Calculated properties

r2SCAN gives Ir3LiO8 [C2/m] a formation energy of -1.02 eV/atom.